DFT results

An inhibitor layer of benzotriazole (bound by benzotriazole + OH* → C6H4N3* + H2O) on amorphous HfO2 with 6.7 OH per nm² (1.19 nm² cell) was studied in rev-vdW-DF2//r2SCAN+rVV10 (remark: r2SCAN+rVV10 missed its lab check on layers' densities and losses; one patch of a glass that a learned potential made), where its θ_sat, until sites run out or further molecules gain over 0.5 eV less than the first equals 4.2 molecules per nm². amorphous indium gallium zinc oxide (In:Ga:Zn = 5:1:6 in atomic ratio) with interstitial fluorine (at a site where it rests at charge -1 as a fluoride ion, with F bonded to Zn at 2.12 Å, In at 2.12 Å, Fermi level at the conduction band minimum, against ½F2) was studied in HISS (remark: a learned potential made the glass; not checked against measurements; one site in one model), where its defect formation energy, q = -1 equals -3.51 eV. Within ωB97X-D3(BJ), the reactant complex of the gas-phase protolysis Rh(acac)(cod) + CH3OH → Rh(CH3O)(cod) + Hacac (singlet; Hacac: acetylacetone (enol), acac: acetylacetonate, cod: 1,5-cyclooctadiene) is found to have a rhodium–oxygen distance for the bond that the reaction cleaves of 2.05 Å, a Rh–O Mayer BO (bond cleaved in the reaction) of 0.66, a hydrogen–oxygen distance for the bond that the reaction cleaves of 0.97 Å, a H–O Mayer BO (bond cleaved in the reaction) of 0.94, a Rh–O distance (bond formed in the reaction) of 3.85 Å and a Rh-O MBO (bond formed on reaction) of 0.00. hydrogen at an interstitial site near the junction of orthorhombic-phase Hf0.5Zr0.5O2(100) and amorphous SiO2 (4.1 Å into the orthorhombic Hf0.5Zr0.5O2 from interface 2, bonded to 1 O at charge +1, bonded to 1 Hf + 2 Zr at charge -1) was studied in r2SCAN (remark: one site in one model; the H stays a proton, with its electrons on the stack's own atoms; its depth differs with its charge; the same calculation in HSE06 missed its lab check), where its effective U for charge state 0 equals -3.19 eV. cyclo[CCHCH(O)CHCHCH]_ads → cyclo[CCCH(O)CHCHCH]_ads + H_ads at the molybdenum (321) surface was studied in optB88-vdW//rev-vdW-DF2 (remark: not checked against measurements), where its reaction energy for separately adsorbed reactants and products equals -0.87 eV. Within LAK on r2SCAN geometries, an In atom (bonded to 5 O; to 6 O without the defect; 2.47 Å from the defect) at an O vacancy holding two H (charge +2; as one H on metal and a hydroxyl; the missing O was bonded to 3 In; nearest metals In at 2.1 Å, In at 2.5 Å, Zn at 2.8 Å, In at 2.9 Å and Zn at 3.4 Å) in In-Ga-Zn oxide (amorphous, 4:2:3 metal atomic ratio) (remark: such values missed their lab check, which had only other elements; a learned potential made the glass) is found to have a ¹¹⁵In NMR quadrupolar coupling parameter C_Q of 267 MHz. A C atom (bonded to O and 2 C) of intact adsorbed hexafluoroacetylacetone (enol) on distorted cubic TaN(100) without adsorbates (coverage 0.65 per nm²) was studied in r2SCAN+rVV10 (remark: the thin slab distorts; the surface is metastable, as it has a lower form), where its length of the C–O bond equals 1.33 Å, its smallest bond length d(C–C) equals 1.37 Å, its longest C-C bond distance equals 1.52 Å and its Δz above the uppermost heavy atom of the adsorbate-free surface equals 1.8 Å. the reaction [Ni(H2O)6]²⁺ + C2H3N3 ⇌ [Ni(C2H3N3)(H2O)5]²⁺ + H2O in aqueous solution (ligand, in any protonation state: 1,2,3-triazole) was studied in LC-ωPBE-D3(BJ)/SMD//B3LYP-D4 with no outer waters (remark: the same calculation in ωB97M-V/SMD missed its lab check; the method's mean absolute error on like measurements is 8.8 log units; a structure keeps a stray imaginary mode), where its lg K for complex formation at 25 °C equals 3.4.